Simulation summary

When the band of the rock of CH3 bonded to Si (mixed with the antisymmetric Si-C stretch of CH3 bonded to Si; the 2nd highest in wavenumber of 3 such; 2 modes per cell) at the reacting site before the step O-SiMe3* + MoO2Cl2 → O-MoO2Cl* + SiMe3Cl (earlier: SiMe3(NMe2) binds at O-H and loses NMe2 as HNMe2) on α-cristobalite SiO2(101) with 4.9 single silanols per nm² (1.6 nm² cell) is calculated with DFT (PBEsol) (remark: not checked against measurements), the infrared intensity (per cell, field normal to the surface) is 0.2 km/mol.